At the HSE06 + spin-orbit coupling level, conduction-band electrons in hexagonal BaH2 shows a Seebeck coefficient at 600 K (doping 1e+18 per cm³) of -594 μV/K, a Seebeck coefficient at 600 K (doping 1e+19 per cm³) of -396 μV/K, a Seebeck coefficient at 600 K (doping 1e+20 per cm³) of -207 μV/K and a Seebeck coefficient at 600 K (doping 1e+21 per cm³) of -67 μV/K. At the r2SCAN+U + spin-orbit coupling level, conduction-band electrons in Mo3O8Zn2 in P63mc (remark: The electrons are so heavy that they may hop rather than move in bands, which the calculation assumes) shows a Seebeck coefficient at 600 K (doping 1e+18 per cm³) of -832 μV/K, a Seebeck coefficient at 600 K (doping 1e+19 per cm³) of -634 μV/K, a Seebeck coefficient at 600 K (doping 1e+20 per cm³) of -435 μV/K and a Seebeck coefficient at 600 K (doping 1e+21 per cm³) of -233 μV/K.